{"compound": "Sc5Si6", "space_group": "Cmmm", "method": "r2SCAN", "magnetic moment [Bohr magnetons per atom]": 0.00}
{"compound": "NaCoS2", "space_group": "P-3m1", "method": "PBE", "magnetic moment [Bohr magnetons per atom]": 0.00}
{"compound": "KTl3UO5", "space_group": "P21/m", "method": "r2SCAN", "magnetic moment [Bohr magnetons per atom]": 0.00}
{"compound": "ordered Hf0.5Ti0.5", "space_group": "P-6m2", "method": "r2SCAN+rVV10", "magnetic moment [Bohr magnetons per atom]": 0.00}
{"compound": "ordered Cs0.75K0.25H", "space_group": "I-43m", "method": "r2SCAN+rVV10", "magnetic moment [Bohr magnetons per atom]": 0.00}
{"compound": "BaAgAs", "space_group": "P-6m2", "method": "r2SCAN", "magnetic moment [Bohr magnetons per atom]": 0.00}
{"compound": "V8Pt", "space_group": "I4/mmm", "method": "PBE", "magnetic moment [Bohr magnetons per atom]": 0.00}
{"compound": "IrB3S3", "space_group": "Cmc2_1", "method": "r2SCAN", "magnetic moment [Bohr magnetons per atom]": 0.00}
{"compound": "LaPd", "space_group": "Fm-3m", "method": "PBE", "magnetic moment [Bohr magnetons per atom]": 0.00}
{"compound": "GdGaO3", "space_group": "Pnma", "method": "r2SCAN", "magnetic moment [Bohr magnetons per atom]": 0.00}
{"compound": "CsYNi4As4", "space_group": "P4/mmm", "method": "r2SCAN", "magnetic moment [Bohr magnetons per atom]": 0.00}
{"compound": "Ba2Pt2Al", "space_group": "Immm", "method": "PBE", "magnetic moment [Bohr magnetons per atom]": 0.00}
{"compound": "Pd9B", "space_group": "P-31m", "method": "PBEsol", "magnetic moment [Bohr magnetons per atom]": 0.00}
{"compound": "Ce4H(NH2)3N4", "space_group": "P1", "method": "PBEsol", "magnetic moment [Bohr magnetons per atom]": 0.00}
{"compound": "elpasolite Cs2KInF6", "space_group": "Fm-3m", "method": "r2SCAN", "magnetic moment [Bohr magnetons per atom]": 0.00}
{"compound": "Bi2ThO5", "space_group": "R-3m", "method": "r2SCAN+rVV10", "magnetic moment [Bohr magnetons per atom]": 0.00}
{"compound": "URh2B2C", "space_group": "I4/mmm", "method": "r2SCAN", "remark": "the magnetic order is undecided", "magnetic moment [Bohr magnetons per atom]": 0.00}
{"compound": "Bi2CdO4", "space_group": "R-3m", "method": "HSE06+D3", "magnetic moment [Bohr magnetons per atom]": 0.00}
{"compound": "ThNAt", "space_group": "P4/nmm", "method": "r2SCAN+D4", "magnetic moment [Bohr magnetons per atom]": 0.00}
{"compound": "Sm2Bi4O9", "space_group": "P2_12_12", "method": "r2SCAN", "remark": "4f moments left out", "magnetic moment [Bohr magnetons per atom]": 0.00}
{"compound": "Th2Ge2Te", "space_group": "I4/mmm", "method": "r2SCAN+rVV10", "magnetic moment [Bohr magnetons per atom]": 0.00}
{"compound": "GdRh2B2C", "space_group": "I4/mmm", "method": "r2SCAN", "remark": "the magnetic order is undecided", "magnetic moment [Bohr magnetons per atom]": 1.16}
{"compound": "SrThSb", "space_group": "I4/mmm", "method": "r2SCAN+rVV10", "magnetic moment [Bohr magnetons per atom]": 0.30}
{"compound": "BaLa3Ga5Al", "space_group": "Amm2", "method": "r2SCAN", "magnetic moment [Bohr magnetons per atom]": 0.00}